Formula  Case  Theory  Remark  Result
gas-phase ion-pair formation e⁻ + SnF4(OMe2) → SnF3(OMe2)⁺ + F⁻ + e⁻  -  r2SCAN-D4//ωB97X-D3(BJ)  not checked against measurements  thermochemical threshold energy at 0 K 9.24 eV
a-SiO$_{2}$ (4.1 OH/nm²)  reaction O-H* + RuCp2 → O-Ru(C5H5)* + CpH (RuCp2 = bis(cyclopentadienyl)ruthenium), 1.45 nm² cell, gas at 10 Pa  transition-state theory on ωB97M-V//r2SCAN+rVV10  r2SCAN+rVV10 missed its lab check on sticking probabilities; includes a surface proton's move; one patch of a glass that a learned potential made; the reference surface relaxed to a lower form; the slab has a lower form  log10 of the reverse rate constant in s⁻¹ (250 °C) 11.6
monoclinic ZrO$_{2}$  Ge substituting for Zr paired with F substituting for O, charge +1, on the O site with 3 Zr at 2.05 to 2.16 Å, atom: F with 2 Zr at 2.20 to 2.27 Å, 1 Ge at 2.39 Å and 5 O at 2.60 to 2.80 Å, part of the defect  r²SCAN  -  Bader charge of F (ground state) -0.80 e
CuAu-I Ga$_{0.5}$Al$_{0.5}$As  Cl at an interstitial site, an ordered alloy  r2SCAN with HSE06 band edges  a lower state may be missing  highest stable charge 1 e; lowest stable charge -1 e